{"compound": "TaTi3Si2Ge2", "space_group": "Pmmm, no. 47", "system": "+3% uniaxial deformation along [010]", "method": "r²SCAN", "density of states within about 0.2 eV of the Fermi level [states/eV per atom]": 0.535, "energy relative to the unstrained cell [meV/atom]": 5.218, "uniaxial stress, positive in tension [GPa]": 3.674}
{"compound": "YbIn2Sb2", "space_group": "P-3m1, no. 164", "method": "PBEsol", "energy of formation [eV/atom]": -0.28}
{"compound": "Mg2BiTe2", "space_group": "P6_3/mmc, no. 194", "method": "PBE+D3(BJ)", "volume [Å³/atom]": 28.3}
{"compound": "BaSrPtO4", "space_group": "I4mm, no. 107", "method": "PBEsol", "remark": "doubtful", "density of states within about 0.2 eV of the Fermi level [states/eV per atom]": 0.193}
{"compound": "SrTiO3 (strontium titanium trioxide)", "space_group": "Amm2, no. 38", "method": "r²SCAN", "lowest optical phonon at the zone centre (negative if imaginary) [cm⁻¹]": -33.33, "mean electronic relative permittivity": 5.504, "long-wavelength refractive index (mean over directions)": 2.346, "experiment": "SrTiO3 (Pm-3m): refractive index = 2.417 (at 580 nm); SrTiO3 (perovskite, Pm-3m): electronic permittivity = 5.2"}
{"compound": "Ru3PtNiSi5", "space_group": "P4mm", "method": "r²SCAN", "remark": "doubtful", "density of states within about 0.2 eV of the Fermi level [states/eV per atom]": 0.227}
{"compound": "SiO2 (silicon(IV) oxide)", "space_group": "C2/c, no. 15", "method": "PBE", "remark": "doubtful", "hole mass (harmonic mean over directions) [m_e]": 2.605}
{"compound": "ordered Cd0.25Zn0.75O", "space_group": "Cm, no. 8", "system": "biaxially strained by +2% in the (100) plane, cell otherwise fixed", "method": "PBE+D3", "hole mass (harmonic mean over directions) [m_e]": 0.252}
{"compound": "GaTaSe4", "space_group": "Cmmm, no. 65", "system": "using the CrTaSe4 cell parameters", "method": "PBE", "mean distance to the nearest neighbour [Å]": 2.510, "mean distance from the Ga site to its 6 nearest neighbours [Å]": 2.530}
{"compound": "GaAl7As4Sb4", "space_group": "Cm, no. 8", "system": "biaxially strained by +3% in the (100) plane, cell otherwise fixed", "method": "MS2", "hole mass (harmonic mean over directions) [m_e]": 0.224}
{"compound": "Mg4TiSiO8", "space_group": "F-43m", "method": "PBE0+D3(BJ)-ATM", "calculated band gap [eV]": 7.31}
{"compound": "ZrNbCN", "space_group": "P4/mmm", "method": "r²SCAN", "density of states within about 0.2 eV of the Fermi level [states/eV per atom]": 0.371, "mean Fermi velocity [10⁵ m/s]": 7.664, "shear modulus (Hill average) [GPa]": 177.2, "Young's modulus (Hill average) [GPa]": 439.1, "elastic constant C11 [GPa]": 530.1, "elastic constant C12 [GPa]": 216.4}